At the MGGAC level, a two-dimensional crystal of ordered Hf0.25Zr0.75S2 (P2/m) (thickness 1 layer) shows an ionization potential (IP) of 7.20 eV.